First-principles data

adsorbate-free ($\bar{1}$11) face of monoclinic-phase HfO$_2$, band of the symmetric Si-C stretch of CH3 bonded to Si (one mode per cell) at the reacting site after the step SiMe3Cl → SiMe3* + Cl*, A$_{cell}$ = 1.3 nm²; GGA-PBEsol (remark: not checked against measurements; the product may have lower forms; rough, from few k-points); in-plane infrared intensity I$_x$ + I$_y$ per cell: 0.9 km/mol
hydroxylated α-Al$_2$O$_3$(0001) surface (15.3 bridging OH nm⁻²), reaction O-H* + (O)2MoCl3* → (O)3MoCl2* + HCl (later ligand exchange; following O-H* + MoCl5 → O-MoCl4* + HCl and then O-H* + O-MoCl4* → (O)2MoCl3* + HCl; the grafted Mo is bonded to two O and one OH of the surface), lateral cell area of 1.37 nm²; transition-state theory on r2SCAN+rVV10 (remark: this method missed its lab check on barriers; a higher saddle may lie on the way; the products lie above the transition state); log10[k(100 °C)/s⁻¹]: 5.0; log10[k(200 °C)/s⁻¹]: 6.6; log10[k(300 °C)/s⁻¹]: 7.6; log10[k(400 °C)/s⁻¹]: 8.3